DFT results

harmonic transition-state theory on r2SCAN+rVV10//rev-vdW-DF2 gives the formation of SiI2* and an adsorbed bromine atom from SiBrI2* on silicon-terminated C49-type TiSi2(021) (Miller indices for a < c < b) (remark: the same calculation in rev-vdW-DF2 missed its lab check on barriers; the surface itself rearranges; an adsorbate has partly split; the barrier may be far too high, as the path may not begin at the reactant's lowest pose; an earlier saddle may be higher) a log10 of the forward rate coefficient in s⁻¹ at 200 °C of 7.2, a log10 of the forward rate coefficient in s⁻¹ at 300 °C of 8.2 and a log10 of the forward rate coefficient in s⁻¹ at 400 °C of 8.8.

harmonic transition-state theory on rev-vdW-DF2 gives the surface reaction CH3CH* + O* ⟶ CH3C* + OH* on the Mo(111) slab (remark: this method missed its lab check on barriers) a log10 of the forward rate constant in site⁻¹ s⁻¹ at 200 °C and unit coverages of 5.6, a log10 of the forward rate constant in site⁻¹ s⁻¹ at 300 °C and unit coverages of 6.8, a log10 of the forward rate constant in site⁻¹ s⁻¹ at 400 °C and unit coverages of 7.6 and a common logarithm of the rate constant of the back reaction in s⁻¹ per site, at 300 °C and unit coverages of 7.3.

harmonic transition-state theory on rev-vdW-DF2 predicts that C–N bond scission of adsorbed CN to C* and N* on W(110) (remark: this method missed its lab check on barriers) has a log10 of the forward rate coefficient in s⁻¹ at 200 °C of -2.3, a log10 of the forward rate coefficient in s⁻¹ at 300 °C of 0.4, a log10 of the forward rate coefficient in s⁻¹ at 400 °C of 2.3 and a common logarithm of the rate constant of the back reaction in s⁻¹ per site, at 300 °C and unit coverages of -5.5.

harmonic transition-state theory on RPBE//rev-vdW-DF2 gives the reaction RhCl(PF3)2* → RhCl(PF3)* + PF3* on Si-terminated MnP-type RhSi(011) (axes b < a < c) (remark: it probably has a faster way to split) a log10 of the forward rate coefficient in s⁻¹ at 200 °C of 3.0, a log10 of the forward rate coefficient in s⁻¹ at 300 °C of 4.6, a log10 of the forward rate coefficient in s⁻¹ at 400 °C of 5.7, a common logarithm of the rate constant of the back reaction in s⁻¹ per site, at 300 °C and unit coverages of 8.6 and a log10 of the probability of reaction per surface impingement from the gas at 300 °C of 0.0.

harmonic transition-state theory on optB88-vdW//rev-vdW-DF2 gives the reaction Rh(cyclo[CCHCHCHCH])(CH2CHCHCH2)* → Rh(CH2CHCHCH2)* + cyclo[CCHCHCHCH]* on Rh(111) (remark: the same calculation in rev-vdW-DF2 missed its lab check on barriers) a log10 of the forward rate coefficient in s⁻¹ at 200 °C of 3.7, a log10 of the forward rate coefficient in s⁻¹ at 300 °C of 5.2, a log10 of the forward rate coefficient in s⁻¹ at 400 °C of 6.3 and a common logarithm of the rate constant of the back reaction in s⁻¹ per site, at 300 °C and unit coverages of 12.5.

harmonic transition-state theory on rev-vdW-DF2 predicts that the dissociation of adsorbed Al(C2H5)Cl into adsorbed Al(C2H5) and Cl on the Al/Sc-terminated Al3Sc(111) surface (remark: this method missed its lab check on barriers) has a log10 of the forward rate coefficient in s⁻¹ at 200 °C of 10.5, a log10 of the forward rate coefficient in s⁻¹ at 300 °C of 10.9, a log10 of the forward rate coefficient in s⁻¹ at 400 °C of 11.2 and a common logarithm of the rate constant of the back reaction in s⁻¹ per site, at 300 °C and unit coverages of 11.2.

harmonic transition-state theory on RPBE//rev-vdW-DF2 gives the reaction cyclo[CCCHCHCH]* → CHCHCHCC* on Mo/N-terminated β-Mo2N(001) a log10 of the forward rate coefficient in s⁻¹ at 200 °C of 0.5, a log10 of the forward rate coefficient in s⁻¹ at 300 °C of 2.7, a log10 of the forward rate coefficient in s⁻¹ at 400 °C of 4.3 and a log10(k_rev/s⁻¹) at 300 °C of 3.1.

harmonic transition-state theory on rev-vdW-DF2 gives the reaction Ti(NH2)I3* → Ti(NH2)I2* + I* on N/Ti-terminated TiN(100) (remark: this method missed its lab check on barriers; no saddle was found on the path) a log10 of the forward rate coefficient in s⁻¹ at 200 °C of 6.5, a log10 of the forward rate coefficient in s⁻¹ at 300 °C of 7.9, a log10 of the forward rate coefficient in s⁻¹ at 400 °C of 8.8 and a common logarithm of the rate constant of the back reaction in s⁻¹ per site, at 300 °C and unit coverages of 12.8.

harmonic transition-state theory on RPBE//rev-vdW-DF2 gives the reaction Ru(cymene)(chd)* → Ru(cyclo[C(C(CH3)2)CHCHC(CH3)CHCH])(chd)* + H* on Ru(10-11) (chd: 1,3-cyclohexadiene, cymene: p-cymene) (remark: the reactant is unbound in this method, so this means little) a log10 of the forward rate coefficient in s⁻¹ at 200 °C of 8.5, a log10 of the forward rate coefficient in s⁻¹ at 300 °C of 9.3 and a log10 of the forward rate coefficient in s⁻¹ at 400 °C of 9.9.

harmonic transition-state theory on RPBE//rev-vdW-DF2 gives Si2Cl6* → 2 SiCl3* on Si-terminated Mo5Si3(110) (remark: the path may rise further; a lower path, on which other bonds change too, may exist; only an estimate, as no saddle converged; the reactant is unbound in this method, so this means little) a log10 of the forward rate coefficient in s⁻¹ at 200 °C of -2.3, a log10 of the forward rate coefficient in s⁻¹ at 300 °C of 0.1 and a log10 of the forward rate coefficient in s⁻¹ at 400 °C of 1.8.

harmonic transition-state theory on rev-vdW-DF2 predicts that the reaction Ni(iPr-amd)* → Ni(CH3CH(CH3)NC(CH2)NCH(CH3)CH3)* + H* on Si-terminated NiSi2(111) (iPr-amd: N,N'-diisopropylacetamidinate) (remark: this method missed its lab check on barriers; the barrier may be too low, as DFT didn't follow the whole path) has a log10 of the forward rate coefficient in s⁻¹ at 200 °C of -1.4, a log10 of the forward rate coefficient in s⁻¹ at 300 °C of 1.0, a log10 of the forward rate coefficient in s⁻¹ at 400 °C of 2.8 and a common logarithm of the rate constant of the back reaction in s⁻¹ per site, at 300 °C and unit coverages of 7.0.

harmonic transition-state theory on RPBE//rev-vdW-DF2 predicts that SiH3N(CH3)2* → N(CH3)2* + SiH3* on Si-terminated tetragonal WSi2(112) has a log10 of the forward rate coefficient in s⁻¹ at 200 °C of 6.1, a log10 of the forward rate coefficient in s⁻¹ at 300 °C of 7.2, a log10 of the forward rate coefficient in s⁻¹ at 400 °C of 8.0, a common logarithm of the rate constant of the back reaction in s⁻¹ per site, at 300 °C and unit coverages of -3.9 and a log10 of the probability of reaction per surface impingement from the gas at 300 °C of -9.5.

harmonic transition-state theory on rev-vdW-DF2 gives the reaction Ir(MeCp)(chd)* → Ir(cyclo[C(CH2)CHCHCHCH])(chd)* + H* on Ir(111) precovered with 5.6 NH per nm² (1.61 nm² cell, chd: 1,3-cyclohexadiene) (remark: this method missed its lab check on clean surfaces' barriers; the layer has a lower arrangement that the search missed; the barrier may be too high, as the path starts above the reactants' lowest state; the search may have missed a lower arrangement of the layer; may be too fast, as any rise to the separated fragments isn't counted) a log10 of the forward rate coefficient in s⁻¹ at 200 °C of 0.8, a log10 of the forward rate coefficient in s⁻¹ at 300 °C of 2.9, a log10 of the forward rate coefficient in s⁻¹ at 400 °C of 4.3 and a log10 of the unblocked reaction probability per gas-surface encounter at 300 °C (no blocking by the layer) of -6.9.

harmonic transition-state theory on optB88-vdW//rev-vdW-DF2 predicts that the reaction of adsorbed Ru(C2H5)Cl(CO)3 with adsorbed H to form adsorbed RuCl(CO)3 and adsorbed C2H6 on the Al-terminated (100) facet of RuAl (remark: the same calculation in rev-vdW-DF2 missed its lab check on barriers; a much lower path may exist) has a log10 of the forward rate constant in site⁻¹ s⁻¹ at 200 °C and unit coverages of -5.0, a log10 of the forward rate constant in site⁻¹ s⁻¹ at 300 °C and unit coverages of -1.9, a log10 of the forward rate constant in site⁻¹ s⁻¹ at 400 °C and unit coverages of 0.2 and a common logarithm of the rate constant of the back reaction in s⁻¹ per site, at 300 °C and unit coverages of -9.4.

harmonic transition-state theory on r2SCAN+rVV10//rev-vdW-DF2 gives the reaction AlH(CH3)Cl* → AlHCl* + CH3* on Al/Ir-terminated IrAl(110) (remark: the same calculation in rev-vdW-DF2 missed its lab check on barriers; a bond is so stretched that an adsorbate may be little more than its pieces) a log10 of the forward rate coefficient in s⁻¹ at 200 °C of 4.9, a log10 of the forward rate coefficient in s⁻¹ at 300 °C of 6.1, a log10 of the forward rate coefficient in s⁻¹ at 400 °C of 7.1 and a common logarithm of the rate constant of the back reaction in s⁻¹ per site, at 300 °C and unit coverages of 5.7.

harmonic transition-state theory on r2SCAN+rVV10//rev-vdW-DF2 gives the reaction CH3CHCH2* → CH3CHCH* + H* on Co/Si-terminated CoSi2(110) (remark: the same calculation in rev-vdW-DF2 missed its lab check on barriers; the barrier may be too low, as DFT didn't follow the whole path) a log10 of the forward rate coefficient in s⁻¹ at 200 °C of 3.3, a log10 of the forward rate coefficient in s⁻¹ at 300 °C of 4.9, a log10 of the forward rate coefficient in s⁻¹ at 400 °C of 6.1, a common logarithm of the rate constant of the back reaction in s⁻¹ per site, at 300 °C and unit coverages of 4.3 and a log10 of the probability of reaction per surface impingement from the gas at 300 °C of -0.3.

harmonic transition-state theory on rev-vdW-DF2 gives the reaction Ni(iPr-amd)* + H* → Ni* + HiPr-amd* on Ni-terminated δ-Ni2Si(100) (axes b < a < c) (HiPr-amd: N,N'-diisopropylacetamidine, iPr-amd: N,N'-diisopropylacetamidinate) (remark: this method missed its lab check on barriers; the saddle is only one stage's, and another may be higher; DFT didn't follow the whole path) a log10 of the forward rate constant in site⁻¹ s⁻¹ at 200 °C and unit coverages of 2.5, a log10 of the forward rate constant in site⁻¹ s⁻¹ at 300 °C and unit coverages of 4.5, a log10 of the forward rate constant in site⁻¹ s⁻¹ at 400 °C and unit coverages of 5.9 and a common logarithm of the rate constant of the back reaction in s⁻¹ per site, at 300 °C and unit coverages of 6.0.

harmonic transition-state theory on RPBE//rev-vdW-DF2 gives the reaction Al(N(CH3)2)(Cp)* → Al(Cp)* + N(CH3)2* on Al-terminated γ-TiAl(110) a log10 of the forward rate coefficient in s⁻¹ at 200 °C of 4.8, a log10 of the forward rate coefficient in s⁻¹ at 300 °C of 6.3, a log10 of the forward rate coefficient in s⁻¹ at 400 °C of 7.4 and a common logarithm of the rate constant of the back reaction in s⁻¹ per site, at 300 °C and unit coverages of 6.6.

harmonic transition-state theory on optB88-vdW//rev-vdW-DF2 gives the reaction CFCCHC(CF2)O* → CF2CCHCCF* + O* on Al-terminated θ-CuAl2(001) (remark: the same calculation in rev-vdW-DF2 missed its lab check on barriers) a log10 of the forward rate coefficient in s⁻¹ at 200 °C of 2.9, a log10 of the forward rate coefficient in s⁻¹ at 300 °C of 4.8, a log10 of the forward rate coefficient in s⁻¹ at 400 °C of 6.2 and a common logarithm of the rate constant of the back reaction in s⁻¹ per site, at 300 °C and unit coverages of -7.0.

harmonic transition-state theory on optB88-vdW//rev-vdW-DF2 predicts that PH* + * → H* + P* on Al/Ni-terminated NiAl(110), with * a surface site (remark: the same calculation in rev-vdW-DF2 missed its lab check on barriers) has a log10 of the forward rate coefficient in s⁻¹ at 200 °C of 10.4, a log10 of the forward rate coefficient in s⁻¹ at 300 °C of 11.0, a log10 of the forward rate coefficient in s⁻¹ at 400 °C of 11.4 and a common logarithm of the rate constant of the back reaction in s⁻¹ per site, at 300 °C and unit coverages of 9.4.

harmonic transition-state theory on r2SCAN+rVV10//rev-vdW-DF2 predicts that the reaction CH3C(O)CHC(O)CH2O* + O* → CH3C(O)CHC(O)CHO* + OH* on Cu(111) (remark: the same calculation in rev-vdW-DF2 missed its lab check on barriers) has a log10 of the forward rate constant in site⁻¹ s⁻¹ at 200 °C and unit coverages of 4.9, a log10 of the forward rate constant in site⁻¹ s⁻¹ at 300 °C and unit coverages of 6.3, a log10 of the forward rate constant in site⁻¹ s⁻¹ at 400 °C and unit coverages of 7.3 and a common logarithm of the rate constant of the back reaction in s⁻¹ per site, at 300 °C and unit coverages of 3.5.

harmonic transition-state theory on optB88-vdW//rev-vdW-DF2 gives the NH3(a) + F(a) → NH2(a) + HF(a) step at the silicon-terminated (011) plane of PtSi (indexed with b < a < c) (remark: the same calculation in rev-vdW-DF2 missed its lab check on barriers; the saddle is mainly another motion than the bond's breaking) a log10 of the forward rate constant in site⁻¹ s⁻¹ at 200 °C and unit coverages of -1.6, a log10 of the forward rate constant in site⁻¹ s⁻¹ at 300 °C and unit coverages of 0.9, a log10 of the forward rate constant in site⁻¹ s⁻¹ at 400 °C and unit coverages of 2.7 and a common logarithm of the rate constant of the back reaction in s⁻¹ per site, at 300 °C and unit coverages of 11.8.

harmonic transition-state theory on r2SCAN+rVV10//rev-vdW-DF2 predicts that the reaction RhCp(CO)2* → RhCp(CO)* + CO* on Al/Rh-terminated RhAl(110) (remark: the same calculation in rev-vdW-DF2 missed its lab check on barriers) has a log10 of the forward rate coefficient in s⁻¹ at 200 °C of 10.5, a log10 of the forward rate coefficient in s⁻¹ at 300 °C of 10.9, a log10 of the forward rate coefficient in s⁻¹ at 400 °C of 11.2, a common logarithm of the rate constant of the back reaction in s⁻¹ per site, at 300 °C and unit coverages of 3.6 and a log10 of the probability of reaction per surface impingement from the gas at 300 °C of 0.0.

harmonic transition-state theory on RPBE//rev-vdW-DF2 gives CH3OH* → CH2OH* + H* on the Si-terminated TaSi2(10-12) surface a log10 of the forward rate coefficient in s⁻¹ at 200 °C of -0.1, a log10 of the forward rate coefficient in s⁻¹ at 300 °C of 2.2, a log10 of the forward rate coefficient in s⁻¹ at 400 °C of 3.8, a common logarithm of the rate constant of the back reaction in s⁻¹ per site, at 300 °C and unit coverages of 2.2 and a log10 of the probability of reaction per surface impingement from the gas at 300 °C of -14.4.

harmonic transition-state theory on RPBE//rev-vdW-DF2 predicts that the reaction Ni(acac)* → Ni(CH3C(O)CHC(CH2)O)* + H* on Ni/Si-terminated NiSi(111) (acac: acetylacetonate) (remark: the barrier may be far too high, as the path may not begin at the reactant's lowest pose) has a log10 of the forward rate coefficient in s⁻¹ at 200 °C of 0.6, a log10 of the forward rate coefficient in s⁻¹ at 300 °C of 2.7, a log10 of the forward rate coefficient in s⁻¹ at 400 °C of 4.2 and a common logarithm of the rate constant of the back reaction in s⁻¹ per site, at 300 °C and unit coverages of 0.8.

harmonic transition-state theory on RPBE//rev-vdW-DF2 gives the reaction Ta((CH3)3CN)(NH2)* → Ta((CH3)3CNH)(NH)* on N-terminated ε-TaN(10-11) a log10 of the forward rate coefficient in s⁻¹ at 200 °C of -8.6, a log10 of the forward rate coefficient in s⁻¹ at 300 °C of -4.9, a log10 of the forward rate coefficient in s⁻¹ at 400 °C of -2.3 and a log10(k_rev/s⁻¹) at 300 °C of -3.6.

harmonic transition-state theory on rev-vdW-DF2 predicts that the reaction CH3C(C)NCHC* + O* → CH2C(C)NCHC* + OH* on Ni(111) (remark: this method missed its lab check on barriers) has a log10 of the forward rate constant in site⁻¹ s⁻¹ at 200 °C and unit coverages of 0.4, a log10 of the forward rate constant in site⁻¹ s⁻¹ at 300 °C and unit coverages of 2.4, a log10 of the forward rate constant in site⁻¹ s⁻¹ at 400 °C and unit coverages of 3.8 and a common logarithm of the rate constant of the back reaction in s⁻¹ per site, at 300 °C and unit coverages of 9.6.